First-principles data

Within RPBE//rev-vdW-DF2, the surface reaction AlF₂_ads → AlF_ads + F_ads on single-crystal Rh(100) (remark: this method puts whole depositions too far uphill) is found to have a surface reaction energy ΔE, each adsorbate in its own cell of 0.56 eV. Within rev-vdW-DF2, the surface reaction Co(CO)₂(NO)_ads → Co(CO)₂_ads + NO_ads at the Co/Si-terminated (110) surface of CoSi₂ (remark: this method puts whole depositions too far uphill) is found to have a surface reaction energy ΔE, each adsorbate in its own cell of -0.04 eV. The reaction O-H* + O-Ti(C5Me5)(OMe)2* → (O)2Ti(C5Me5)(OMe)* + MeOH (later ligand exchange; following O-H* + Ti(C5Me5)(OMe)3 → O-Ti(C5Me5)(OMe)2* + MeOH; the grafted Ti is bonded to one O of the surface) on a-SiO₂ surface with an areal OH density of 4.1 × 10¹⁴ cm⁻² (in-plane supercell area of 1.45 nm²) was studied in HSE06-D3(BJ)//r2SCAN+rVV10 with a ωB97M-V cluster correction (remark: not checked against measurements; may be largely strain; one patch of a glass that a learned potential made), where its ΔE_rxn (to separated products) equals 0.94 eV, its ΔE to the adsorbed products (before desorption) equals 0.92 eV and its ΔE for desorption of the volatile product equals 0.01 eV. The reaction Si-O + HBr → Si-Br + H-O of one molecule with one Si-O bond in a-MgSiO₃ (lowest-lying among such bonds considered) was studied in r2SCAN+rVV10 (remark: this method missed its lab check on reaction energies; a learned potential made the glass; the search is unsure in glasses with a metal; the attacked bond doesn't fully break), where its reaction energy ΔE referenced to the isolated molecule and the bare glass, negative if favorable equals 0.47 eV. Within rev-vdW-DF2, Ta(CH₃)NCl₂* dissociation into TaNCl₂* + CH₃* on the nitrogen-terminated (101̄1) surface of ε-TaN (remark: this method puts whole depositions too far uphill) is found to have a surface reaction energy ΔE, each adsorbate in its own cell of -0.52 eV. Within rev-vdW-DF2//r2SCAN+rVV10, the etch step F2(g) → F (on a further H) + F (on the site's own Si), with the surface's Si-Si (the named bond) and Si-H parted, which frees HF, with the surface's Si-Si formed (the first reaction of F2 near the Si-Si back bond of (*Si)(*SiH)2SiF) on Si(110), with one H on each top Si atom (1.25 nm² cell) (remark: not checked against measurements) is found to have a ΔE_rxn from isolated reactants to product of -5.89 eV. The reaction N-Zr(NMe2)3* + NH3 + NH3 → N-Zr(NH2)(NMe2)2* + HNMe2 + NH3 (co-reactant's ligand exchange; following N-H* + Zr(NMe2)4 → N-Zr(NMe2)3* + HNMe2; the grafted Zr is bonded to one NH and one NH2 of the surface) on β-Si₃N₄(0001) surface with 6.0 NH₂/nm² and 6.0 NH/nm² (in-plane supercell area of 1.50 nm²) was studied in HSE06-D3(BJ)//r2SCAN+rVV10 (remark: not checked against measurements), where its E_rxn (non-interacting reactants to non-interacting products) equals 0.16 eV, its energy of the separated products relative to the separated reactants for the best site identified equals -0.03 eV, its ΔE (separated reactants → adsorbed products, before desorption) equals -0.66 eV and its desorption energy of the two gas-phase products equals 0.82 eV. Within PBE0-D3(BJ) on r2SCAN+rVV10 geometries, the reaction Mg-O + HF → Mg-F + H-O of one molecule with one Mg-O bond in amorphous MgAl2O4 (at one 2.01 Å bond picked for a low transition state, with the attacked Mg bonded to 5 O, and the leaving O to 2 Al and 1 Mg at angles of 98° and 151° to the bond) (remark: the same calculation in r2SCAN+rVV10 missed its lab check on reaction energies; a learned potential made the glass; other bonds change too; the search is unsure in glasses with a metal; the attacked bond doesn't fully break) is found to have a reaction energy ΔE referenced to the isolated molecule and the bare glass, negative if favorable of -0.93 eV.